First-principles data

crystal & symmetry & system & theory & remark & result \\
\hline
MnFe$_3$Ga & #11 & - & r2SCAN & - & atomic volume 12.6 Å^3/atom \\
CdZnSb$_2$ & #14 & - & phonons at Γ and the response to a field (r2SCAN) & - & ε$_{static}$ as supplied to AMSET 29.3; effective energy of the polar optical phonons 12 meV \\
ZrSnSi$_2$Se$_6$ & #7 & - & r2SCAN+rVV10 & - & compression modulus 33 GPa \\
AgCuP$_2$S$_2$ & #144 & (10$\bar{1}$1) face & r2SCAN & may be polar & surface energy per unit area 0.52 J/m^2 \\
Sc$_6$O$_4$Se$_5$ & #12 & (001) face & r2SCAN+rVV10 & - & surface energy per unit area 0.70 J/m^2 \\
GaAl3N4 & P3m1 & temperature: 300, grain: 20 & Boltzmann equation in PET-MAD, on a structure that the potential relaxed and DFT didn't & - & mean lattice thermal conductivity κ$_L$ at 300 K (BTE, machine learning potential) 142.76 W/m·K; lattice thermal conductivity along the most conductive direction at 300 K from the Boltzmann transport equation with a machine-learned potential 173.95 W/m·K; Boltzmann-transport lattice thermal conductivity κ$_l$ along the poorest-conducting direction at 300 K from a machine-learned force field 80.39 W/m·K; max/min LTC anisotropy at 300 K (MLIP-BTE) 2.16; orientation-averaged phonon thermal conductivity at 300 K excluding phonon-isotope scattering (BTE with MLIP force constants) 147.89 W/m·K; phonon ⟨Γ/ω⟩ at 300 K (MLIP, BTE) 0.20 % \\
Al$_4$V$_2$O$_{11}$ & #2 & - & r2SCAN+D4 & - & crystal density 2.76 g/cm³; energy above the lowest-energy combination of other phases 102 meV per atom \\
MoRuGe & F-43m & - & r2SCAN+rVV10 & - & atomic volume 16.6 Å^3/atom \\
YAlSi & #194 & (10$\bar{1}$3) face & r2SCAN & - & surface energy per unit area 1.13 J/m^2 \\
AlC$_2$P & #26 & - & r2SCAN & - & net magnetization 0.00 μB per atom \\
MgAs$_2$Te$_4$ & #166 & - & HSE06+D3 & - & atomic volume 25.8 Å^3/atom \\
Ir3In3Ge4 & Im-3m & - & r2SCAN & - & compression modulus 129 GPa \\